formula & symmetry & system & theory & work function Φ [eV] & expt. \\
\hline
Pm$_{2}$RhSi$_{3}$ (20$\bar{2}$1) & P6/mmm & - & DFT-r2SCAN & 3.70 & - \\
YPt2Zn4 & P42/mnm & (110) surface & DFT-r2SCAN & 4.08 & - \\
TiCoSi (1 0 1) & Pnma & - & DFT-r2SCAN & 3.91 & - \\
Zr$_{2}$ZnAs (0 1 2) & P2$_{1}$/m & - & DFT-r2SCAN & 3.96 & - \\
Mo3Ir & Pm-3n & (211) surface & DFT-r2SCAN & 4.53 & - \\
HfTa$_{2}$B$_{6}$ (11$\bar{2}$1) & P6/mmm & - & DFT-r2SCAN & 4.35 & - \\
MnCuGa (3 0 1) & Imma & - & DFT-r2SCAN & 4.36 & - \\
Sc$_{2}$Co (3 1 2) & I4/mcm & - & DFT-r2SCAN & 2.96 & - \\
Zr$_{2}$TaC$_{2}$ (0 1 0) & C2/c & - & DFT-r2SCAN & 2.64 & - \\
ZrTiC (0 2 1) & Pmmn & - & DFT-r2SCAN & 3.25 & - \\
Nb$_{4}$CoSi (3 1 0) & P4/mcc & spin polarisation off & DFT-PBEsol & 4.17 & - \\
NbAu (1 0 2) & P4/nmm & - & DFT-r2SCAN & 4.35 & - \\
pyrite-type nickel diarsenide (2 1 0) & Pa$\bar{3}$ & spin polarisation off & DFT-r2SCAN & 4.96 & - \\
TiV$_{5}$ (1 $\bar{1}$ 1) & P$\bar{1}$ & - & DFT-r2SCAN & 4.81 & - \\
Tb2W2C3 & C2/m & (20-1) surface & DFT-r2SCAN & 2.43 & - \\
SrCu2Ga & R-3m & (10-14) surface & DFT-r2SCAN & 3.17 & - \\
ScMgIn (10$\bar{1}$2) & P6$_{3}$/mmc & - & DFT-r2SCAN & 3.87 & - \\
TiSn$_{2}$ (0 1 1) & Fddd & - & DFT-r2SCAN & 3.99 & - \\
ZrNbGa (10$\bar{1}$0) & P6$_{3}$/mmc & - & DFT-r2SCAN & 3.75 & - \\
MnGaSi (1 1 0) & P4/nmm & - & DFT-r2SCAN & 4.09 & - \\
ditantalum silicide (1 1 2) & I4/mcm & - & DFT-r2SCAN & 4.08 & - \\
ZnZr6N3 & P21/m & (100) surface & DFT-r2SCAN & 3.76 & - \\
rock-salt hafnium monocarbide (1 0 0) & Fm$\bar{3}$m & - & DFT-r2SCAN & 4.16 & work function = 3.26 eV (single crystal, (100) face, cold field emission tip, from FN slope and energy distribution, field emission FN plot) \\
Ag$_{6}$SbF$_{12}$ (21$\bar{3}$1) & R$\bar{3}$ & - & DFT-r2SCAN & 6.48 & - \\